Calculated properties

[r2SCAN+rVV10] K2ReBr4F2 (space group C2/m, No. 12): quadrupole coupling size (Re) = 1102 MHz, highest NQR line (Re) = 331 MHz, field gradient Vzz (Br) = 29.8 ×10²¹ V/m², field gradient's asymmetry (Br) = 0.08, quadrupole coupling size (Br) = 223 MHz, highest NQR line (Br) = 111 MHz
[r²SCAN] intermetallic La2Ni2Rh (space group Immm, No. 71): quadrupole coupling size (Ni) = 24.6 MHz, highest NQR line (Ni) = 12.3 MHz, field gradient Vzz (Rh) = -14.3 ×10²¹ V/m², field gradient's asymmetry (Rh) = 0.23
[r2SCAN+rVV10] GaCrTe3 (space group P21/m): quadrupole coupling size (Cr) = 9.97 MHz, highest NQR line (Cr) = 5.11 MHz
[r2SCAN+rVV10] C13H14Cl2N2O2RuS (space group P-1, No. 2): quadrupole coupling size (S) = 37.1 MHz, highest NQR line (S) = 19.5 MHz
[r2SCAN+U] strontium calcium cobalt fluoride (SrCa2CoF8) (space group P2/m, No. 10): quadrupole coupling size (Ca) = 0.789 MHz, highest NQR line (Ca) = 0.168 MHz, field gradient Vzz (Co) = 3.91 ×10²¹ V/m², field gradient's asymmetry (Co) = 0.17, quadrupole coupling size (Co) = 39.7 MHz, highest NQR line (Co) = 8.48 MHz
[r²SCAN] lanthanum magnesium silicide (LaMgSi) (space group C2/m, No. 12): quadrupole coupling size (Mg) = 2.09 MHz, highest NQR line (Mg) = 0.588 MHz, field gradient Vzz (Si) = 4.65 ×10²¹ V/m², field gradient's asymmetry (Si) = 0.09
[r²SCAN] RbK2GdNb2O8 (space group P-3m1): quadrupole coupling size (K) = 2.52 MHz, highest NQR line (K) = 1.26 MHz, field gradient Vzz (Gd) = -7.04 ×10²¹ V/m², field gradient's asymmetry (Gd) = 0.00, quadrupole coupling size (Gd) = 216 MHz, highest NQR line (Gd) = 108 MHz
[r2SCAN+rVV10] Ba4Se2BrCl (space group P2/m): quadrupole coupling size (Cl) = 1.28 MHz, highest NQR line (Cl) = 0.651 MHz
[r²SCAN] ZrTiAg4 (space group P4/mmm): quadrupole coupling size (Ti) = 16.6 MHz, highest NQR line (Ti) = 3.56 MHz
[r2SCAN+rVV10] Sr2PdPt3Bi4 (space group P-4m2): quadrupole coupling size (Pd) = 4.50 MHz, highest NQR line (Pd) = 1.35 MHz
[r²SCAN] intermetallic CuAl (space group P4/mmm, No. 123): quadrupole coupling size (Al) = 1.30 MHz, highest NQR line (Al) = 0.390 MHz
[r²SCAN] barium zinc aluminum silicide (BaZnAlSi2) (space group I-4m2, No. 119): quadrupole coupling size (Zn) = 3.21 MHz, highest NQR line (Zn) = 0.964 MHz, field gradient Vzz (Al) = -1.58 ×10²¹ V/m², field gradient's asymmetry (Al) = 0.00, quadrupole coupling size (Al) = 5.61 MHz, highest NQR line (Al) = 1.68 MHz
[r²SCAN] CuNiFe2Cr8S16 (space group R3m, No. 160): quadrupole coupling size (Ni) = 67.1 MHz, highest NQR line (Ni) = 33.6 MHz
[r²SCAN] ordered ScHf0.5Zr0.5 (space group R3m, No. 160): quadrupole coupling size (Zr) = 19.3 MHz, highest NQR line (Zr) = 5.78 MHz
[r²SCAN] intermetallic Ta3NbRu (space group C2/m, No. 12): quadrupole coupling size (Ru) = 47.2 MHz, highest NQR line (Ru) = 14.2 MHz
[r2SCAN+rVV10] VSbTe4 (space group C2/m, No. 12): quadrupole coupling size (Sb) = 55.9 MHz, highest NQR line (Sb) = 15.8 MHz
[r2SCAN+U] lanthanum manganite (space group C2/c, No. 15): quadrupole coupling size (Mn) = 6.44 MHz, highest NQR line (Mn) = 1.71 MHz
[r²SCAN] CaCu4Au8 (space group I4/mmm): quadrupole coupling size (Cu) = 13.5 MHz, highest NQR line (Cu) = 7.29 MHz
[r²SCAN] intermetallic MgPtZn4 (space group P6/mmm, No. 191): quadrupole coupling size (Zn) = 8.26 MHz, highest NQR line (Zn) = 2.48 MHz
[r²SCAN] Pd2Pt4Cu (space group C2/m): quadrupole coupling size (Cu) = 4.10 MHz, highest NQR line (Cu) = 2.09 MHz
[r²SCAN] intermetallic Ba2PdAl7 (space group P-4m2, No. 115): quadrupole coupling size (Pd) = 24.0 MHz, highest NQR line (Pd) = 7.21 MHz
[r²SCAN] ErBi2O4Br (space group P4/mmm, No. 123): quadrupole coupling size (O) = 3.87 MHz, highest NQR line (O) = 1.04 MHz, field gradient Vzz (Br) = 4.82 ×10²¹ V/m², field gradient's asymmetry (Br) = 0.00, quadrupole coupling size (Br) = 36.0 MHz, highest NQR line (Br) = 18.0 MHz
[r²SCAN] intermetallic Sc2MoRu3 (space group Cmmm, No. 65): quadrupole coupling size (Mo) = 0.794 MHz, highest NQR line (Mo) = 0.236 MHz
[r2SCAN+rVV10] tetragonal copper(I) iodide: quadrupole coupling size (I) = 230 MHz, highest NQR line (I) = 69.1 MHz
[r²SCAN] intermetallic Hf3Ir2CuAl3 (space group P-62m, No. 189): quadrupole coupling size (Cu) = 20.8 MHz, highest NQR line (Cu) = 10.4 MHz, field gradient Vzz (Al) = 1.66 ×10²¹ V/m², field gradient's asymmetry (Al) = 0.92, quadrupole coupling size (Al) = 5.87 MHz, highest NQR line (Al) = 1.57 MHz
[r²SCAN] intermetallic SrAg5In2 (space group Immm, No. 71): quadrupole coupling size (In) = 214 MHz, highest NQR line (In) = 34.7 MHz
[r2SCAN+rVV10] 2H-VS2 (space group P63/mmc): quadrupole coupling size (S) = 8.78 MHz, highest NQR line (S) = 4.39 MHz
[r²SCAN] intermetallic Hf2ZrAl2 (space group P4/mbm, No. 127): quadrupole coupling size (Zr) = 13.0 MHz, highest NQR line (Zr) = 3.89 MHz, field gradient Vzz (Al) = 2.15 ×10²¹ V/m², field gradient's asymmetry (Al) = 0.10, quadrupole coupling size (Al) = 7.62 MHz, highest NQR line (Al) = 2.28 MHz
[r²SCAN] bismuth zinc vanadium oxide (BiZn2VO6) (space group P-1, No. 2): quadrupole coupling size (V) = 1.45 MHz, highest NQR line (V) = 0.281 MHz
[r²SCAN] intermetallic NbNiRuGa (space group I-4m2, No. 119): quadrupole coupling size (Ni) = 17.1 MHz, highest NQR line (Ni) = 8.53 MHz, field gradient Vzz (Ru) = -3.49 ×10²¹ V/m², field gradient's asymmetry (Ru) = 0.00, quadrupole coupling size (Ru) = 38.8 MHz, highest NQR line (Ru) = 11.6 MHz
[r²SCAN] Sc2ZrS (space group R3m): quadrupole coupling size (S) = 2.80 MHz, highest NQR line (S) = 1.40 MHz
[r²SCAN] intermetallic Co2NiRh (space group I4/mmm, No. 139): quadrupole coupling size (Ni) = 6.70 MHz, highest NQR line (Ni) = 3.35 MHz, field gradient Vzz (Rh) = 1.26 ×10²¹ V/m², field gradient's asymmetry (Rh) = 0.00